DFT results

BaAgSeF (P4/nmm, tetragonal) by DFT (r2SCAN) → volume per atom 22 Å^3/atom
CaMg₂Cu₂ (Cmmm, orthorhombic), (010) surface by DFT (r2SCAN) → surface energy γ 0.7 J/m2
MgZnTe₂ (P3m1, trigonal) by hybrid DFT (HSE06) → net magnetization 0.0 μ_B/atom
K₃NbTe₄ (I4̄3m, cubic) by r2SCAN+rVV10 → calculated min. direct gap 1.17 eV, calculated band gap with SOC 1.02 eV
BaAu₂Bi₂ (P2₁/m, monoclinic), neutral V_Bi, Bi-rich by DFT (r2SCAN) → E_f 0.7 eV
Ba₂MnTiO₆ (R3̄m, rhombohedral) by DFT (r2SCAN) → E_form -3.0 eV atom⁻¹
Cu₂CdSnSeS₃ (Cm, monoclinic) by DD-RSH-CAM → calculated band gap energy E_g from DD-RSH-CAM 1.60 eV
Dy2Rh3Si5 (C2/c) by DFT (r2SCAN) → shear modulus of elasticity 74 GPa, Young modulus 193 GPa